{"formula": "In2PdCa(0 0 1) slab", "sg": "Cmcm", "case": "3.9 Å film", "xc": "LDA (VWN)", "remark": "doubtful: it includes the strain energy of another functional's geometry", "surface energy [J m⁻²]": 1.24}